{"compound": "ZrHfO4", "space_group": "P21/c", "system": "-2.25% uniaxial strain along [001]", "method": "MACE-MPA-0+D3(BJ) (machine-learned potential)", "lowest zone-center optical phonon frequency (negative if imaginary) [cm^-1]": 83.38}
{"compound": "hafnium orthosilicate", "space_group": "No. 65", "system": "(001) plane strained biaxially by -3%", "method": "PET-OMAD-S (machine-learned potential)", "lowest zone-center optical phonon frequency (negative if imaginary) [cm^-1]": 98.99}
{"compound": "zirconium diselenide", "system": "freestanding sheet", "method": "DFT (PBEsol)", "lowest zone-center optical phonon frequency (negative if imaginary) [cm^-1]": 103.3}
{"compound": "In2MgPSb", "space_group": "No. 186", "method": "MACE-MPA-0 (machine-learned potential)", "lowest zone-center optical phonon frequency (negative if imaginary) [cm^-1]": 23.82}
{"compound": "SeSnTeZn", "space_group": "No. 156", "method": "WC", "lowest zone-center optical phonon frequency (negative if imaginary) [cm^-1]": 18.50}
{"compound": "AlGaB2P4", "space_group": "P-42m", "method": "DFT-LDA", "lowest zone-center optical phonon frequency (negative if imaginary) [cm^-1]": 151.6}
{"compound": "TaWMoN3", "space_group": "P3m1", "method": "PET-OMAD-S (machine-learned potential)", "lowest zone-center optical phonon frequency (negative if imaginary) [cm^-1]": 97.63}
{"compound": "Li3NbO4", "space_group": "Pnma", "method": "PET-OMat-S+D3(BJ) (machine-learned potential)", "lowest zone-center optical phonon frequency (negative if imaginary) [cm^-1]": 72.29}
{"compound": "monoclinic ClKO3", "method": "RPBE", "lowest zone-center optical phonon frequency (negative if imaginary) [cm^-1]": 33.23, "average high-frequency dielectric constant": 2.042, "n_avg (long-wavelength limit, mean over directions)": 1.429, "measured": "refractive index = 1.409 (monoclinic, at 589 nm, lower of two listed indices)"}
{"compound": "N2NbTa", "space_group": "No. 164", "method": "PET-OMat-S (machine-learned potential)", "lowest zone-center optical phonon frequency (negative if imaginary) [cm^-1]": 140.4}
{"compound": "AsMgNa", "space_group": "No. 129", "system": "(001) plane strained biaxially by -2.4%", "method": "PBE+D3(BJ)", "lowest zone-center optical phonon frequency (negative if imaginary) [cm^-1]": 119.0}
{"compound": "rock-salt HfN", "space_group": "Fm-3m", "system": "-2.4% biaxial strain in the (001) plane", "method": "PET-OMat-S (machine-learned potential)", "lowest zone-center optical phonon frequency (negative if imaginary) [cm^-1]": 449.9}
{"compound": "Na2Tl", "space_group": "No. 191", "method": "DFT (PBEsol)", "lowest zone-center optical phonon frequency (negative if imaginary) [cm^-1]": -37.53}
{"compound": "BIn3N4", "space_group": "No. 156", "method": "DFT (PBEsol)", "lowest zone-center optical phonon frequency (negative if imaginary) [cm^-1]": -283.4}
{"compound": "AlN4Sc3", "space_group": "No. 123", "system": "uniaxial strain ε = -2.4% along [110]", "method": "DFT (PBEsol)", "remark": "doubtful", "lowest zone-center optical phonon frequency (negative if imaginary) [cm^-1]": -199.6}
{"compound": "rutile TiO2", "space_group": "P42/mnm", "system": "+2% uniaxial strain along [001]", "method": "DFT (PBE)", "lowest zone-center optical phonon frequency (negative if imaginary) [cm^-1]": -139.4, "average high-frequency dielectric constant": 8.090, "n_avg (long-wavelength limit, mean over directions)": 2.844, "measured": "unstrained TiO2 (rutile, P42/mnm): electronic permittivity = 7.37 (weighted mean over directions), refractive index = 2.72 (average)"}
{"compound": "Cd3Zn3STe5", "space_group": "P3m1", "method": "Stillinger-Weber (force field)", "lowest zone-center optical phonon frequency (negative if imaginary) [cm^-1]": 26.35}
{"compound": "MoSiC2", "space_group": "P63mc", "system": "-1% biaxial strain in the (0001) plane", "method": "DFT (PBE)", "lowest zone-center optical phonon frequency (negative if imaginary) [cm^-1]": 78.65}
{"compound": "hexagonal lanthana", "space_group": "No. 164", "system": "(0001) plane strained biaxially by -3%", "method": "PBE+D3(BJ)", "lowest zone-center optical phonon frequency (negative if imaginary) [cm^-1]": 104.2}
{"compound": "GeO4Ti", "space_group": "No. 65", "method": "DFT (PBE)", "lowest zone-center optical phonon frequency (negative if imaginary) [cm^-1]": 66.50}
{"compound": "BCaPd6Zr", "space_group": "No. 99", "method": "PET-OMat-S (machine-learned potential)", "lowest zone-center optical phonon frequency (negative if imaginary) [cm^-1]": 67.67}
{"compound": "lead monoxide", "system": "freestanding sheet, +0.5% in-plane biaxial strain", "method": "DFT (PBE)", "lowest zone-center optical phonon frequency (negative if imaginary) [cm^-1]": 79.28}
{"compound": "Bi4S5Se", "space_group": "No. 11", "method": "DFT (PBEsol)", "lowest zone-center optical phonon frequency (negative if imaginary) [cm^-1]": 16.93}
{"compound": "C2NbZr", "space_group": "No. 123", "method": "DFT-LDA", "lowest zone-center optical phonon frequency (negative if imaginary) [cm^-1]": 225.5}